Simulation summary

DFT-r2SCAN run on Ga2O3 in the amorphous state, Ga atom (with a share of the trapped electrons; neighbours O at 1.83, 1.87 and 1.97 Å; nearest metal Ga at 2.52 Å; 1.8 Å from the defect) at an O vacancy (charge 0; the missing O was bonded to 3 Ga; nearest metals Ga at 1.4 Å, Ga at 1.8 Å, Ga at 2.2 Å, Ga at 2.8 Å and Ga at 3.0 Å) (remark: such values missed their lab check; a learned potential made the glass; the sign means little, as η is near 1) finished: NQCC C_Q for Ga-71 = -22.2 MHz, EFG asymmetry parameter η = 0.90
DFT-r2SCAN run on amorphous In-Ga-Zn oxide (In:Ga:Zn = 2:3:1), Ga atom (bonded to 4 O; 2.57 Å from the defect) at an O vacancy (charge +2; the missing O was bonded to 3 In and 1 Ga; nearest metals In at 2.4 Å, In at 2.4 Å, In at 2.5 Å, Ga at 2.6 Å and Ga at 2.6 Å) (remark: such values missed their lab check; a learned potential made the glass; includes a lasting rearrangement of the glass) finished: NQCC C_Q for Ga-71 = -18.1 MHz, EFG asymmetry parameter η = 0.19